Simulation summary

| Formula | Space group | Functional | Remark | Result |
|---|---|---|---|---|
| V2ReMn | P4/mmm | r2SCAN meta-GGA | - | largest atomic moment 2.76 μB; magnetisation 0.10 T; size of the spin polarisation at Fermi level 15 % |
| LiCuFeSnS4 | Pm | r2SCAN meta-GGA | - | largest atomic moment 3.21 μB; magnetisation 0.00 T; size of the spin polarisation at Fermi level 0.00 %; lead of parallel spins over the best other order -95 meV per magnetic atom |
| Pb4MnTi3O12 | I4mm | r2SCAN meta-GGA | the magnetic order is undecided | largest atomic moment 2.34 μB; magnetisation 0.14 T; lead of parallel spins over the best other order 0.0 meV per magnetic atom |
| CoCu3 | P-6m2 | r2SCAN meta-GGA | the magnetic order is undecided | largest atomic moment 1.95 μB; magnetisation 0.00 T; size of the spin polarisation at Fermi level 0.00 %; lead of parallel spins over the best other order -3 meV per magnetic atom |
| Re4Al7Ge | P4mm | r2SCAN meta-GGA | - | largest atomic moment 0.41 μB; magnetisation 0.16 T; size of the spin polarisation at Fermi level 60 %; lead of parallel spins over the best other order 17 meV per magnetic atom |
| columbite-type NiV2O6 | Pbcn | r²SCAN+U | the magnetic order is undecided | largest atomic moment 1.67 μB; magnetisation 0.26 T; lead of parallel spins over the best other order 0.0 meV per magnetic atom |
| Ti10GeSi5 | I422 | r2SCAN meta-GGA | - | largest atomic moment 0.31 μB; magnetisation 0.00 T; size of the spin polarisation at Fermi level 0.00 %; lead of parallel spins over the best other order -10 meV per magnetic atom |
| Li3Mn4CoNi4Ge4 | P-43m | r2SCAN meta-GGA | - | largest atomic moment 3.70 μB; magnetisation 1.07 T; size of the spin polarisation at Fermi level 100 %; lead of parallel spins over the best other order 90 meV per magnetic atom |
| NaHfS2 | P6_3/mmc | rev-vdW-DF2 | the magnetic order is undecided | largest atomic moment 0.05 μB; magnetisation 0.02 T; lead of parallel spins over the best other order 0.0 meV per magnetic atom |
| LiNi12O13 | R-3m | r2SCAN meta-GGA | - | largest atomic moment 1.57 μB; magnetisation 0.00 T; size of the spin polarisation at Fermi level 0.00 %; lead of parallel spins over the best other order -135 meV per magnetic atom |
| Ta3NbTe8 | P-3m1 | r²SCAN+D4 | the magnetic order is undecided | largest atomic moment 0.19 μB; magnetisation 0.01 T; size of the spin polarisation at Fermi level 0.00 %; lead of parallel spins over the best other order 0.0 meV per magnetic atom |
| Rb2FeGeO4 | I-4 | r²SCAN+U | - | largest atomic moment 3.36 μB; magnetisation 0.00 T; lead of parallel spins over the best other order -2 meV per magnetic atom |
| V2SiO5 | Fddd | r²SCANh | - | largest atomic moment 1.48 μB; magnetisation 0.00 T; lead of parallel spins over the best other order -113 meV per magnetic atom |
| Sc2VMoC4 | P-6m2 | r2SCAN meta-GGA | the magnetic order is undecided | largest atomic moment 0.06 μB; magnetisation 0.01 T; size of the spin polarisation at Fermi level 7 %; lead of parallel spins over the best other order -1 meV per magnetic atom |
| MgNi10V2O16 | R-3m | r²SCAN+U | the magnetic order is undecided | largest atomic moment 1.68 μB; magnetisation 0.33 T; lead of parallel spins over the best other order -84.4 meV per magnetic atom |
| CaMgMn2O4 | Pmn2_1 | r2SCAN meta-GGA | - | largest atomic moment 3.89 μB; magnetisation 0.00 T; lead of parallel spins over the best other order -117 meV per magnetic atom |
| FeNbO4 | Pmmn | r²SCAN+U | - | largest atomic moment 4.00 μB; magnetisation 0.00 T; lead of parallel spins over the best other order -88 meV per magnetic atom |
| Zr3Ti2Rh3 | P6_3/mcm | r2SCAN meta-GGA | the magnetic order is undecided | largest atomic moment 0.37 μB; magnetisation 0.09 T; size of the spin polarisation at Fermi level 0.00 %; lead of parallel spins over the best other order 0.0 meV per magnetic atom |
| Y2C electride | - | r²SCAN+D4 | - | largest atomic moment 0.02 μB; magnetisation 0.05 T; size of the spin polarisation at Fermi level 5 % |
| La6IrO12 | R-3 | r2SCAN meta-GGA | - | largest atomic moment 1.22 μB; magnetisation 0.00 T; lead of parallel spins over the best other order -1 meV per magnetic atom |
| Ba4SrFeSb2O12 | I4/mmm | r²SCAN+U | - | largest atomic moment 3.23 μB; magnetisation 0.00 T; lead of parallel spins over the best other order -1 meV per magnetic atom |
| Sc5Zr2N8 | Immm | r2SCAN meta-GGA | the magnetic order is undecided | largest atomic moment 0.24 μB; magnetisation 0.06 T; size of the spin polarisation at Fermi level 90 %; lead of parallel spins over the best other order 2 meV per magnetic atom |
| BiCu2O4 | I4_1/a | r²SCAN+U | - | largest atomic moment 0.63 μB |
| Tb12CuAl3 | Im-3m | r2SCAN meta-GGA | 4f moments left out; the magnetic order is undecided | largest atomic moment 0.12 μB; magnetisation 0.06 T; size of the spin polarisation at Fermi level 5 %; lead of parallel spins over the best other order 0.0 meV per magnetic atom |
| Tb3Al | R-3m | r2SCAN meta-GGA | 4f moments left out; the magnetic order is undecided | largest atomic moment 0.15 μB; magnetisation 0.08 T; size of the spin polarisation at Fermi level 1 %; lead of parallel spins over the best other order 1 meV per magnetic atom |
| Fe2Ga | I4/mmm | r2SCAN meta-GGA | - | largest atomic moment 2.66 μB; magnetisation 1.57 T; size of the spin polarisation at Fermi level 2 %; lead of parallel spins over the best other order 75 meV per magnetic atom |
| KPbO3 | Pm-3m | r²SCAN+rVV10 | - | largest atomic moment 0.34 μB; magnetisation 0.15 T; size of the spin polarisation at Fermi level 99 %; lead of parallel spins over the best other order 22 meV per magnetic atom |
| Ba4Sr4PbFe4Sn2O16Cl6 | P-4m2 | r²SCAN+U | - | largest atomic moment 3.83 μB; magnetisation 0.00 T; lead of parallel spins over the best other order -172 meV per magnetic atom |
| FeNi3B2 | Fmm2 | r2SCAN meta-GGA | the magnetic order is undecided | largest atomic moment 2.55 μB; magnetisation 0.68 T; size of the spin polarisation at Fermi level 48 %; lead of parallel spins over the best other order 0.0 meV per magnetic atom |
| MnRh2O4 | Fd-3m | HSE06 hybrid DFT | - | largest atomic moment 4.07 μB; magnetisation 0.00 T; lead of parallel spins over the best other order -10 meV per magnetic atom |
| MnGe3Te4 | R3m | r²SCAN+rVV10 | - | largest atomic moment 4.44 μB; magnetisation 0.00 T; lead of parallel spins over the best other order -49.6 meV per magnetic atom |
| TiTaO4 | Pmc2_1 | DFT (PBEsol) | - | largest atomic moment 0.42 μB; magnetisation 0.15 T; size of the spin polarisation at Fermi level 71 %; lead of parallel spins over the best other order 6 meV per magnetic atom |